DFT results

a-InGaZnO (In:Ga:Zn = 1:4:1), Ga atom (bonded to 4 O; 3.41 Å from the defect) at an O vacancy holding two H (charge 0; as two H on metals; the missing O was bonded to 3 Ga; nearest metals Ga at 1.8 Å, Ga at 2.0 Å, Ga at 2.4 Å, Ga at 2.8 Å and Zn at 3.2 Å); DFT (r2SCAN) (remark: not checked against measurements; a learned potential made the glass; with the core hole its sign may differ); initial-state Ga 1s binding-energy shift (relative to its element's mean in the defect-free film) 0.17 eV; initial-state Ga 1s binding-energy shift (relative to the same atom without the defect) 0.00 eV
bare Co(0001), ordered monolayer of the carboxylic acid C9H18O2 (R-COOH → RCOO* + ½ H2, R = octyl), 5.44 molecules per nm², 2 per cell; BEEF-vdW on rev-vdW-DF2 geometries (remark: not checked against measurements); reaction energy per molecule (from the uncoated surface and the gas, negative if favourable) -1.07 eV; work function of the uncoated surface 5.14 eV
[PtCl₄(H₂O)₂] (solvent: water), singlet with an octahedral ligand arrangement; ωB97M-V/SMD//B3LYP-D4 with no outer waters; lowest Wiberg bond order from Pt to Cl 0.48; highest Wiberg bond order from Pt to Cl 0.65; Wiberg bond order from Pt to water 0.26
reaction Ta((CH3)3CN)(NH3)* → Ta((CH3)3CNH)(NH2)* on N-terminated ε-TaN(10-11); rev-vdW-DF2 (remark: this method missed its lab check; a much lower path may exist); activation barrier from the adsorbed reactant 1.25 eV
cubic BAs in F-43m, interstitial O; DD-RSH-CAM (remark: a further charge may be stable; a lower state may be missing; this method missed its lab check); only stable charge 0.00 e
amorphous In-Ga-Zn oxide (In:Ga:Zn = 5:1:3), O atom (neighbours Ga at 1.86 Å (which has 4 O), In at 2.08 Å (5 O), In at 2.15 Å (6 O); 2.49 Å from the defect) at interstitial H (charge -1; as H on metal; nearest metals In at 1.8 Å, Ga at 2.0 Å, Ga at 2.6 Å, Zn at 2.8 Å and In at 3.4 Å); HSE06 on r2SCAN geometries (remark: such values missed their lab check; a learned potential made the glass; usually not the lowest form at this charge); quadrupole coupling C_Q of ¹⁷O 5.73 MHz; field-gradient asymmetry η 0.31
zinc-blende indium monophosphide in F4̄3m, tin hopping between interstitial positions, path: the lowest for long-range travel, charge +2; DFT-PBEsol; migration barrier 0.97 eV
freestanding (100)-oriented film of rocksalt MgO (Fm-3m, 8 cation layers thick), 2×2 supercell, 2 NH₃ adsorbed on each surface per 35 Å² cell; r2SCAN+rVV10 (remark: not checked against measurements); surface energy (mean of both faces, relative to the crystal and free NH3 at 0 K) 0.73 J/m²; energy relative to the bulk rock salt (Fm-3m) phase and free NH3 at 0 K 99.5 meV per cation
gas-phase reaction TiCp2(OtBu)2 → TiCp2(OH)(OtBu) + Me2C=CH2; PBE0-D3(BJ) (remark: not checked against measurements); activation enthalpy at 298 K (one step) 228.9 kJ/mol; activation entropy at 298 K and 1 bar (one step) 9 J/(mol K)
polar Pca2₁ phase of HfO₂ with 3.12 cat.% Ba and compensating vacancies on 1.56% of O sites, no applied stress, one quasirandom Hf₃₁BaO₆₃ supercell, lowest-energy route found for polarity inversion of 32 f.u., path unconstrained; r2SCAN+rVV10; volume per cation site (at the transition state) 33.19 Å³; calculated band gap (at the transition state) 4.41 eV
an isolated pair of neutral Pd and Te atoms, lowest electronic state found, classical scattering by the repulsive part of the potential, Te striking Pd at rest, by laboratory energy; scalar-relativistic r2SCAN (remark: not checked against measurements); nuclear stopping cross section (at 220 eV) 580 eV Å²; nuclear stopping cross section (at 660 eV) 1150 eV Å²; nuclear stopping cross section (at 2199 eV) 2160 eV Å²; nuclear stopping cross section (at 6597 eV) 3540 eV Å²
bare (110) face of tungsten, reaction HfCl4 → HfCl3* + Cl* at a full inhibitor layer of bis(dimethylamino)dimethylsilane (bound by SiMe2(NMe2)2 → SiC4H12N* + C2H6N*; 1.3 per nm²), less one molecule per cell,, supercell area 1.48 nm², p_gas = 10 Pa; transition-state theory on optB88-vdW//r2SCAN+rVV10 (remark: not checked against measurements; with estimated vibrations); log10 of the rate constant of the reaction from the adsorbed state in s⁻¹ (250 °C) 10.5
first transition state in the aqueous cleavage of the Ge-O bond of Ge(OH)2F-OSiH3 (a cluster model of SiGe's oxide) by H2O2 (keeping its O-O bond), 3 further explicit waters, etchant at 1 mol/L, associative path; at this point: Ge-O forms and H transfer; ωB97M-V/SMD//B3LYP-D4; Ge-O Wiberg bond order (bond to the leaving group) 0.68; intrinsic atomic orbital charge on the central Ge 1.77 e; intrinsic atomic orbital charge on the leaving O -0.97 e; Ge-O Wiberg bond order (forming bond) 0.39
TaI₃(ads) → TaI₂(ads) + I(ads) on Si-terminated TaSi₂(101̄2); rev-vdW-DF2 (remark: this method missed its lab check; the surface itself rearranges); activation barrier from the adsorbed reactant 0.16 eV
Ta (elemental tantalum) in Im3̄m, under equibiaxial tensile strain in the (110) plane, relaxed along the normal; DFT-PBEsol; mean in-plane true stress (at 0.8% biaxial strain) 2.27 GPa; mean in-plane true stress (at 2% biaxial strain) 5.16 GPa; mean in-plane true stress (at 4% biaxial strain) 8.44 GPa; mean in-plane true stress (at 6% biaxial strain) 11.1 GPa
gaseous SiI(OMe)2⁺, cation of: iododimethoxosilicon; ωB97M-V//ωB97X-D3(BJ); ground-state spin multiplicity 1